Calculated properties

According to RPBE on r²SCAN geometries, Rh migration by the vacancy mechanism in WC (P-6m2) (on C's site, paired with a vacancy of C, rich limits set by the pure elements or spontaneous vacancies, ignoring other compounds) (remark: the same calculation in r2SCAN missed its lab check; an upper bound; diffusion in real samples may be far faster) has an activation energy of diffusion with equilibrium vacancies (W-rich) of 4.46 eV and an activation energy of diffusion with equilibrium vacancies (C-rich) of 4.86 eV.